Compound	Method	Remark	Ground-state charge for electron chemical potential at midgap [e]	Largest stable q (signed) [e]	Lowest stable charge state [e]
Ag substitutional at the W site of freestanding single-layer 2H-WSe$_{2}$	dielectric-dependent range-separated hybrid r²SCAN	a charge is only barely stable	0.00	1	-2